DFT results

Formula; Symmetry; Case; Functional; Bulk elastic modulus [GPa]
PbHgF4; Fddd; -; r2SCAN meta-GGA; 66
B4AsP3; P3m1; -; r2SCAN meta-GGA; 162
Ru2SiS4; Fd-3m; -; r2SCAN meta-GGA; 120
Zr6RuPd2; I4/mcm; -; r2SCAN meta-GGA; 129
V3Re3BeSi2; P-62m; -; r2SCAN meta-GGA; 264
matlockite-type europium oxychloride; -; -; r2SCAN meta-GGA; 73
Ta2NbN3; P-62m; -; r2SCAN meta-GGA; 351
GdPdSb; P6_3mc; -; r2SCAN meta-GGA; 92
strontium indate; Fd-3m; -; r2SCAN+rVV10; 132
La2Pt; I4/mcm; no spin; r2SCAN meta-GGA; 57
Zr3Cu4Ge4; Immm; -; r2SCAN meta-GGA; 143
ReO2Cl2; I4/mmm; -; r2SCAN+rVV10; 64